With r2SCAN+rVV10, we obtain for a two-dimensional structure of Bi₂SSb₂Te₅ in P2/m (layer count 2) a hole mass (harmonic mean over directions) of 0.477 m_e. With HSE06, we obtain for a neutral molybdenum antisite on the aluminum site (next to 9 Al and 3 Mo) in Al₁₀CuMo in P1̄ (36-atom supercell, referenced to the pure elements) (remark: doubtful: it includes the strain energy of another functional's geometry) a formation energy of 0.2 eV.